DFT results

Q: What does RPBE ΔSCF on r2SCAN+rVV10 geometries give for a surface Ru atom (bonded to 6 Al and 4 Ru, and to Si of the adsorbate; 0.1 Å below the adsorbate-free surface's top heavy atom) beside intact adsorbed SiF4 on clean RuAl(110) surface (adsorbate coverage of 1.00 per nm²) (remark: its lab check passed, but had no case like this; partly dissociated, with a bond stretched by over 18%; at best metastable, as a reacted form is lower)?
A: The Ru 3d5/2 CLS relative to the substrate component is 0.09 eV.